| compound | system | theory | remark | Ir-F distance (bond that the reaction breaks) [Å] | Ir-F Mayer bond order (bond that the reaction breaks) | Al-N distance (bond that the reaction breaks) [Å] | Al-N Mayer bond order (bond that the reaction breaks) | Ir-N distance (bond that the reaction forms) [Å] | Ir-N Mayer bond order (bond that the reaction forms) |
|---|---|---|---|---|---|---|---|---|---|
| reactant complex of the gas-phase ligand exchange IrF6 + Al(N(CH3)2)3 → Ir(N(CH3)2)F5 + Al(N(CH3)2)2F | quartet | ωB97X-D3(BJ) | spin-contaminated | 2.10 | 0.30 | 2.03 | 0.53 | 3.92 | 0.00 |